Task: estimate the PET-OMAD-S (machine-learned potential) result for PbSnSTe in P2_1/m.
Answer: B_0 46 GPa